Simulation summary

We ran ωB97M-V without VV10//ωB97X-D3(BJ) on gaseous Te(CF3)2 (name: bis(trifluoromethyl)tellurium) and found that its permanent dipole moment (PDM) is 1.82 D. We ran scalar-relativistic r²SCAN on an isolated pair of neutral As and Te atoms (lowest electronic state found, positive if the Te end is positive) and found that its dipole moment μ at an interatomic distance of 0.3 Å is -3.01 D, its dipole moment μ at an interatomic distance of 0.35 Å is -0.91 D, its dipole moment μ at an interatomic distance of 0.45 Å is -0.81 D, its dipole moment μ at an interatomic distance of 0.5 Å is -3.12 D, its dipole moment μ at an interatomic distance of 0.6 Å is -0.79 D and its dipole moment μ at an interatomic distance of 0.7 Å is -0.58 D. We ran ωB97M-V without VV10//ωB97X-D3(BJ) on gaseous H2S (name: hydrogen sulfide) and found that its permanent dipole moment (PDM) is 0.96 D. When gaseous SiH3Me (name: methylsilane) is calculated with ωB97M-V without VV10//ωB97X-D3(BJ), the permanent dipole moment (PDM) is 0.79 D. We ran ωB97M-V without VV10//ωB97X-D3(BJ) on gaseous SiF2(NHtBu) (name: (tert-butylamido)difluorosilicon) and found that its permanent dipole moment (PDM) is 3.25 D. We ran ωB97M-V without VV10//ωB97X-D3(BJ) on gaseous ZrCl(NMe2)2 (name: chlorobis(dimethylamido)zirconium) and found that its permanent dipole moment (PDM) is 3.31 D. When gaseous CoO is calculated with PBE0-D3(BJ), the static dipole moment is 4.75 D, the E_HOMO is -6.46 eV, the computed ΔE_HOMO-LUMO is 3.24 eV, the zero-point energy is 5.6 kJ/mol and the standard molar entropy at 298 K is 232 J/(mol K). When gaseous SiH2(OEt) (name: ethoxodihydridosilicon) is calculated with ωB97M-V without VV10//ωB97X-D3(BJ), the permanent dipole moment (PDM) is 1.32 D. When gaseous ZnCl2 (name: zinc dichloride) is calculated with ωB97M-V without VV10//ωB97X-D3(BJ), the permanent dipole moment (PDM) is 0.01 D. We ran ωB97M-V without VV10//ωB97X-D3(BJ) on gaseous Zr(OtBu)3 (name: tris(tert-butoxo)zirconium) and found that its permanent dipole moment (PDM) is 0.08 D. We ran PBE0-D3(BJ) on gaseous SiBr2(CH3)2 and found that its static dipole moment is 2.40 D, its E_HOMO is -8.18 eV, its computed ΔE_HOMO-LUMO is 7.76 eV, its zero-point energy is 201.2 kJ/mol and its standard molar entropy at 298 K is 382 J/(mol K). When gaseous InC11H29OSi2, the monomer of In2(CH2SiMe3)4(OiPr)2 (CH2SiMe3 has SMILES C[Si](C)(C)[CH2-]) (from the crystal with space group P-1, 2 formula units per primitive cell) is calculated with rev-vdW-DF2, the magnitude of the molecular dipole is 2.28 D. We ran PBE0-D3(BJ) on gaseous GaCl2(OMe) and found that its dipole moment of the molecule, μ is 1.56 D, its E_HOMO is -8.56 eV, its computed E_gap (HOMO-LUMO) is 6.88 eV, its ZPE is 116.8 kJ/mol, its standard molar entropy at 298 K is 373 J/(mol K) and its harmonic wavenumber of the strongest infrared band is 1113 cm⁻¹. We ran PBE0-D3(BJ) on gaseous [Be(OMe)2]2 and found that its dipole moment of the molecule, μ is 0.01 D, its E_HOMO is -7.30 eV, its computed E_gap (HOMO-LUMO) is 6.99 eV, its ZPE is 461.5 kJ/mol, its standard molar entropy at 298 K is 502 J/(mol K) and its harmonic wavenumber of the strongest infrared band is 1319 cm⁻¹. When gaseous InMe2Ph (name: dimethyl(phenyl)indium) is calculated with ωB97M-V without VV10//ωB97X-D3(BJ), the permanent dipole moment (PDM) is 0.26 D. When gaseous BCl2OCH3 is calculated with ωB97X-D3(BJ), the electric dipole magnitude is 2.48 D. We ran PBE0-D3(BJ) on gaseous BeBr2 and found that its dipole moment of the molecule, μ is 0.00 D, its E_HOMO is -8.83 eV, its computed E_gap (HOMO-LUMO) is 8.04 eV, its ZPE is 9.9 kJ/mol, its standard molar entropy at 298 K is 275 J/(mol K) and its harmonic wavenumber of the strongest infrared band is 1006 cm⁻¹. When gaseous AuCl(PEt3) is calculated with PBE0-D3(BJ), the dipole moment of the molecule, μ is 9.04 D, the E_HOMO is -6.97 eV, the computed E_gap (HOMO-LUMO) is 6.44 eV, the ZPE is 531.2 kJ/mol, the standard molar entropy at 298 K is 497 J/(mol K) and the harmonic wavenumber of the strongest infrared band is 3054 cm⁻¹. We ran rev-vdW-DF2 on gaseous C2H4Cl6Ge2 (SMILES [Cl][Ge]([Cl])([Cl])[CH2][CH2][Ge]([Cl])([Cl])[Cl]) (from the crystal with space group P21/c, 2 formula units per primitive cell, hypothetical packing copied from the Si analogue) and found that its magnitude of the molecular dipole is 0.00 D, its harmonic wavenumber of the lowest-frequency vibrational mode is 13 cm⁻¹, its mean Ge–Cl bond distance is 2.151 Å and its mean Ge–C bond distance is 1.960 Å. We ran PBE0-D3(BJ) on gaseous ScCp2(OtBu) and found that its dipole moment of the molecule, μ is 0.18 D, its E_HOMO is -5.97 eV, its computed E_gap (HOMO-LUMO) is 4.72 eV, its ZPE is 770.9 kJ/mol, its standard molar entropy at 298 K is 550 J/(mol K) and its harmonic wavenumber of the strongest infrared band is 1246 cm⁻¹. When gaseous CH3OCH3 is calculated with ωB97X-D3(BJ), the electric dipole magnitude is 1.42 D. When gaseous Ga(NMe2)3 (name: tris(dimethylamido)gallium) is calculated with ωB97M-V without VV10//ωB97X-D3(BJ), the permanent dipole moment (PDM) is 0.00 D. When a pair of neutral Kr and Sr atoms in vacuum (lowest electronic state found, positive if the Sr end is positive) is calculated with scalar-relativistic r²SCAN, the dipole moment μ at an interatomic distance of 2.2 Å is -1.98 D, the dipole moment μ at an interatomic distance of 2.4 Å is -2.63 D, the dipole moment μ at an interatomic distance of 2.6 Å is -2.99 D, the dipole moment μ at an interatomic distance of 2.8 Å is -3.06 D, the dipole moment μ at an interatomic distance of 3 Å is -2.91 D and the dipole moment μ at an interatomic distance of 3.25 Å is -2.52 D. When a pair of neutral Ne and Bi atoms in vacuum (lowest electronic state found, positive if the Bi end is positive) is calculated with scalar-relativistic r²SCAN, the dipole moment μ at an interatomic distance of 0.25 Å is -5.23 D, the dipole moment μ at an interatomic distance of 0.3 Å is -2.57 D, the dipole moment μ at an interatomic distance of 0.35 Å is -1.98 D, the dipole moment μ at an interatomic distance of 0.4 Å is -1.82 D, the dipole moment μ at an interatomic distance of 0.45 Å is -0.63 D and the dipole moment μ at an interatomic distance of 0.5 Å is 0.71 D. We ran PBE0-D3(BJ) on gaseous [MnBr2]2 (remark: a ground state's spin is unsure) and found that its dipole moment of the molecule, μ is 0.00 D, its E_HOMO is -7.87 eV, its computed E_gap (HOMO-LUMO) is 5.33 eV, its ZPE is 10.4 kJ/mol, its standard molar entropy at 298 K is 457 J/(mol K) and its harmonic wavenumber of the strongest infrared band is 327 cm⁻¹. We ran PBE0-D3(BJ) on gaseous Rh(allyl)(CO)2 and found that its dipole moment of the molecule, μ is 2.30 D, its E_HOMO is -6.64 eV, its computed E_gap (HOMO-LUMO) is 4.95 eV, its ZPE is 229.6 kJ/mol, its standard molar entropy at 298 K is 391 J/(mol K) and its harmonic wavenumber of the strongest infrared band is 2104 cm⁻¹. When gaseous GaH(OtBu) (name: (tert-butoxo)hydridogallium) is calculated with ωB97M-V without VV10//ωB97X-D3(BJ), the permanent dipole moment (PDM) is 1.36 D. We ran PBE0-D3(BJ) on gaseous BH2(SiH3) and found that its dipole moment of the molecule, μ is 0.36 D, its E_HOMO is -8.46 eV, its computed E_gap (HOMO-LUMO) is 5.98 eV, its ZPE is 113.7 kJ/mol, its standard molar entropy at 298 K is 272 J/(mol K) and its harmonic wavenumber of the strongest infrared band is 2212 cm⁻¹. We ran scalar-relativistic r²SCAN on a pair of neutral S and Sr atoms in vacuum (lowest electronic state found, positive if the Sr end is positive) and found that its dipole moment μ at an interatomic distance of 0.2 Å is 0.05 D, its dipole moment μ at an interatomic distance of 0.25 Å is -1.24 D, its dipole moment μ at an interatomic distance of 0.3 Å is -1.62 D, its dipole moment μ at an interatomic distance of 0.35 Å is -1.27 D, its dipole moment μ at an interatomic distance of 0.4 Å is -0.77 D and its dipole moment μ at an interatomic distance of 0.45 Å is -0.56 D. We ran PBE0-D3(BJ) on gaseous Te(iBu)2 and found that its dipole moment of the molecule, μ is 1.60 D, its E_HOMO is -5.62 eV, its computed E_gap (HOMO-LUMO) is 5.26 eV, its ZPE is 640.4 kJ/mol, its standard molar entropy at 298 K is 473 J/(mol K) and its harmonic wavenumber of the strongest infrared band is 3120 cm⁻¹. When gaseous PtF3 is calculated with PBE0-D3(BJ), the dipole moment of the molecule, μ is 2.73 D, the E_HOMO is -9.05 eV, the computed E_gap (HOMO-LUMO) is 3.09 eV, the ZPE is 15.2 kJ/mol, the standard molar entropy at 298 K is 322 J/(mol K) and the harmonic wavenumber of the strongest infrared band is 702 cm⁻¹. When gaseous SeH(OtBu) is calculated with PBE0-D3(BJ), the dipole moment of the molecule, μ is 1.58 D, the E_HOMO is -6.59 eV, the computed E_gap (HOMO-LUMO) is 5.62 eV, the ZPE is 350.0 kJ/mol, the standard molar entropy at 298 K is 377 J/(mol K) and the harmonic wavenumber of the strongest infrared band is 1209 cm⁻¹.